Computed values

We ran r2SCAN meta-GGA on ScPd2Au (P4/mmm, #123) and found that its density is 11.64 g/cm³, its mean distance to the nearest neighbour is 2.821 Å, its lattice constant a is 4.081 Å, its lattice constant c is 3.896 Å and its mean distance from the Au site to its 12 nearest neighbours is 2.843 Å.
We ran r²SCAN+D3(BJ) on AlPSeS2 (C2/m) and found that its density is 2.805 g/cm³, its mean distance to the nearest neighbour is 2.257 Å, its lattice constant a is 16.42 Å, its lattice constant b is 3.317 Å, its lattice constant c is 9.892 Å and its β of the conventional cell is 118.0 °.